According to r2SCAN, O vacancy near the amorphous SiO<sub>2</sub>/amorphous InGaZnO<sub>4</sub> interface (model 2) (4.4 Å into the amorphous SiO2 from interface 2, at a site bonded to 2 Si, Fermi level at the VBM of amorphous InGaZnO4, against O2 molecules) (remark: one site in one model; not checked against measurements) has a formation energy (charge +2) of 3.64 eV, a formation energy (charge +1) of 5.46 eV and a formation energy (charge 0) of 5.32 eV. According to HISS, substitutional F at the O site in a-InGaZnO with In:Ga:Zn = 1:3:2 (mean over sites, Fermi level at the conduction band minimum, against ½F2 and ½O2) (remark: a learned potential made the glass; not checked against measurements) has a formation energy (charge +1) of 0.22 eV. According to rev-vdW-DF2, Rh(cod)Cp adsorbed on Rh(111) precovered with 5.1 H per nm² (1.57 nm² cell, cod: 1,5-cyclooctadiene) (remark: this method missed its lab check on clean surfaces) has a formation energy (against Rh(cod)Cp(g)) of -1.48 eV and a change in adsorption energy from the clean surface (positive if weaker) of 0.06 eV. According to HSE06, F on O's site in amorphous In-Ga-Zn oxide (In:Ga:Zn = 3:1:2) (at an O site originally bonded to In at 2.10 Å, In at 2.18 Å, In at 2.21 Å, In at 2.27 Å, Fermi level at the conduction band minimum, against ½F2 and ½O2) (remark: a learned potential made the glass; not checked against measurements; one site in one model) has a formation energy (charge +1) of -1.25 eV. According to r2SCAN+rVV10//rev-vdW-DF2, atomic O adsorbed on Ru(0001) precovered with 1.3 dmbd per nm² (1.59 nm² cell, dmbd: 2,3-dimethylbutadiene) (remark: the same calculation in rev-vdW-DF2 missed its lab check on clean surfaces) has a formation energy (against H2O(g) and H2(g)) of -0.77 eV. At the r2SCAN level, the Cu adatom on fcc Cu(100) (ideal cut) (remark: not checked against measurements) shows a formation energy (against the bulk) of 0.68 eV. At the r2SCAN level, F at an interstitial site in amorphous In-Ga-Zn oxide (In:Ga:Zn = 3:2:1 at. ratio) (at a site where it rests at charge -1 as a fluoride ion, with F bonded to In at 2.17 Å, In at 2.17 Å, Fermi level at the conduction band minimum, against ½F2) (remark: a learned potential made the glass; not checked against measurements; one site in one model) shows a formation energy (charge -1) of -3.52 eV. According to optB88-vdW//rev-vdW-DF2, CH<sub>3</sub>C(C)CH<sub>2</sub> adspecies on the Si termination of Mo<sub>5</sub>Si<sub>3</sub>(110) (remark: the same calculation in rev-vdW-DF2 missed its lab check) has a formation energy (against CH4(g) and H2(g)) of 3.36 eV. At the RPBE//rev-vdW-DF2 level, adsorbed Hf(NH<sub>2</sub>)I<sub>2</sub> on Hf/N-terminated HfN(100) (remark: the same calculation in rev-vdW-DF2 missed its lab check) shows a formation energy (against Hf(s), HI(g), NH3(g) and H2(g)) of -4.45 eV. According to RPBE//rev-vdW-DF2, CH<sub>3</sub>CH adsorbed on the Pt (111) facet (remark: the same calculation in rev-vdW-DF2 missed its lab check) has a formation energy (against CH4(g) and H2(g)) of 1.95 eV. At the RPBE//rev-vdW-DF2 level, CH<sub>2</sub>NCH* on Si-terminated IrSi(011) (setting with b < a < c) (remark: the same calculation in rev-vdW-DF2 missed its lab check) shows a formation energy (against CH4(g), NH3(g) and H2(g)) of 3.46 eV. According to r2SCAN+rVV10//rev-vdW-DF2, adsorbed cyclic CCHCHCHCH on the TiN(100) surface exposing both N and Ti (remark: the same calculation in rev-vdW-DF2 missed its lab check) has a formation energy (against CH4(g) and H2(g)) of 6.68 eV.